Computed values

Crystal  Symmetry  Theory  Average distance d_avg from Ir to the 8 nearest atoms [angstrom]
Al3Cu3Ir2Co  Fmm2, orthorhombic  r²SCAN  2.561
Ir4MnCrTi6  Amm2, orthorhombic  r²SCAN  2.655
Ir2Mn3CrTi6  Amm2, orthorhombic  r²SCAN  2.635